Crystal	Space group	Functional	Mean atomic volume [Å^3/atom]
IrRh₂Zn	#65	HSE06	13.6